First-principles data

HSE predicts that a neutral As-on-In antisite (As<sub>In</sub>) in InGa<sub>3</sub>P<sub>3</sub>As (R3m, rhombohedral) (pure-element reservoirs, 32-atom supercell) (remark: doubtful: it includes the strain energy of another functional's geometry) has a formation energy of 1.63 eV. GGA-PBEsol predicts that Fe<sub>3</sub>Co<sub>4</sub> (I4/mmm, tetragonal) has a lattice constant a of 2.792 Å, a lattice constant c of 19.58 Å, a density of 8.774 g/cm³, a mean distance to the nearest neighbour of 2.400 Å and a shortest distance between two atoms of 2.386 Å. r2SCAN+D3(BJ)-ATM predicts that P substituting for O in tetragonal zircon BiVO4 (I41/amd) (1 in 24) has a substitution energy of 5.93 eV. r2SCAN+SOC predicts that a neutral Zr-on-La antisite (Zr<sub>La</sub>) in LaZrGe (P4/nmm, tetragonal) (24 atoms per supercell) has a density of states within about 0.4 eV of the Fermi level of 1.039 states/eV per atom. r²SCAN gives HfIrRhNi (Pmmm, orthorhombic) a density of states within about 0.4 eV of the Fermi level of 0.804 states/eV per atom. r²SCAN predicts that PbSbO<sub>2</sub>I(100) (Cmcm, orthorhombic) (5.7 Å thick) has an electron affinity of 4.49 eV. r²SCAN predicts that Ir<sub>8</sub>Pt(100) (I4/mmm, tetragonal) (8.1 Å thick) has a surface energy of 3.12 J/m². HISS predicts that substitutional Sn on the Si site (Sn<sub>Si</sub>) (site 5 of 5) in Si<sub>5</sub>C<sub>7</sub> (Pm, monoclinic) (1/20 substitution) has a computed widest gap near the Fermi level of 1.725 eV and a computed gap between filled and empty levels of 1.725 eV. r2SCAN+SOC predicts that HfNbCN(11-20) (P3m1, trigonal) (4.7 Å thick) has a work function of 3.89 eV. mBEEF predicts that LiTaCoGa(110) (F-43m, cubic) (10.3 Å thick) has a work function of 3.51 eV. TM gives Hg2SiGeO6 (R-3) a hole mass (harmonic mean over directions) of 2.133 m_e and an energy of mixing from HgGeO3 and HgSiO3 in the R-3c structure of -1.129 meV/atom. SevenNet-l3i5 (machine-learned potential) gives Ga<sub>2</sub>Al<sub>6</sub>N<sub>7</sub>P (P3m1, trigonal) an elastic constant C44 of 31.80 GPa, a Poisson's ratio (Hill average) of 0.337 and a Vickers hardness (empirical estimate) of 8.694 GPa. PBE0 gives BeMgGe<sub>2</sub>N<sub>4</sub> (Ama2, orthorhombic) a computed band gap of 3.88 eV. OFR2 predicts that ZnTiO<sub>3</sub>(010) (Cmc2<sub>1</sub>, orthorhombic) (13.7 Å thick) has an ionization energy of 5.90 eV. HSE predicts that a neutral vacancy on the Cu sublattice (V<sub>Cu</sub>) (site 2 of 3) in AuCu<sub>5</sub>Zn<sub>2</sub> (Pbam, orthorhombic) (pure-element reservoirs, 32-atom supercell) (remark: doubtful: it includes the strain energy of another functional's geometry) has a formation energy of 0.74 eV. r2SCAN+SOC predicts that InGa<sub>2</sub>As<sub>2</sub>Sb(100) (I-4m2, tetragonal) (8.4 Å thick) (remark: doubtful: it includes the strain energy of another functional's geometry) has a surface energy of 0.58 J/m².